{"compound": "Cs2AgAuSe2", "space_group": "P-6m2", "method": "HSE12", "remark": "doubtful: the gap is so narrow that the bands may be inverted", "hole mass (harmonic mean over directions) [m_e]": 0.062}
{"compound": "SOI2", "space_group": "P21/m", "system": "in the SOBr2 lattice", "method": "PBEsol+D3", "remark": "doubtful", "hole mass (harmonic mean over directions) [m_e]": 0.727}
{"compound": "Sr2TeSeV4O16", "space_group": "C2/m", "system": "pressure: 6 GPa", "method": "r2SCAN", "hole mass (harmonic mean over directions) [m_e]": 1.603}
{"compound": "Pb3Hg4Se2Te5", "space_group": "R3m", "method": "PBEsol+D3(BJ)", "hole mass (harmonic mean over directions) [m_e]": 0.181}
{"compound": "AuTlBr4", "space_group": "C2/m", "method": "mTASK", "remark": "doubtful", "hole mass (harmonic mean over directions) [m_e]": 1.478}
{"compound": "Pb3ZnTaNbO9", "space_group": "P3m1", "method": "PBEsol", "hole mass (harmonic mean over directions) [m_e]": 0.735}
{"compound": "H4NiNBr3", "space_group": "P63", "method": "PBEsol", "remark": "doubtful", "hole mass (harmonic mean over directions) [m_e]": 1.589}
{"compound": "Si2C3", "space_group": "C2/m", "system": "under uniaxial strain of +2% in the [100] direction, other dimensions fixed", "method": "GFN1-xTB (tight binding)", "remark": "doubtful", "hole mass (harmonic mean over directions) [m_e]": 0.424}
{"compound": "MgGaSiN3", "space_group": "Cc", "system": "(001) plane strained biaxially by +2%", "method": "PBEsol", "hole mass (harmonic mean over directions) [m_e]": 1.303, "energy relative to the unstrained cell [meV/atom]": 10.07, "mean in-plane stress, positive in tension [GPa]": 7.308}
{"compound": "In3Al3As4P2", "space_group": "Cm", "system": "pressure: 0.5 GPa", "method": "PBEsol", "hole mass (harmonic mean over directions) [m_e]": 0.194}
{"compound": "C2N4O4S3", "space_group": "C2/c", "system": "(001) plane strained biaxially by -2%", "method": "LDA", "hole mass (harmonic mean over directions) [m_e]": 6.044}
{"compound": "RbAgCdS2", "space_group": "P2/c", "method": "PBEsol", "hole mass (harmonic mean over directions) [m_e]": 0.856}
{"compound": "In7Te10", "space_group": "R32", "method": "PBEsol", "hole mass (harmonic mean over directions) [m_e]": 1.852}
{"compound": "LuNbO4", "space_group": "I41/amd", "method": "PBEsol", "hole mass (harmonic mean over directions) [m_e]": 1.449, "median energy of the optical transitions [eV]": 8.033}
{"compound": "C8H4N2S2", "space_group": "P21/c", "method": "r2SCAN+D3(BJ)", "hole mass (harmonic mean over directions) [m_e]": 2.502}
{"compound": "SrTaCl7", "space_group": "P21/m", "method": "PBEsol", "hole mass (harmonic mean over directions) [m_e]": 1.752}